## Mg$_{2}$Ag$_{2}$Ga$_{2}$Se$_{3}$S$_{3}$ (P1, #1)
optB86b-vdW results
heat of formation: -0.8 eV/atom

## NaNCO (R-3, #148), on the lattice of AgNCO
HSE06 results
calculated band gap: 6.4 eV

## K2PbSe2 (P-3m1)
PBEsol results
cell volume per atom: 32 A^3/atom

## V$_{5}$Ge (vanadium germanide) (Cmmm, #65)
LDA results
density of states within about 0.2 eV of the Fermi energy: 0.966 states/eV per atom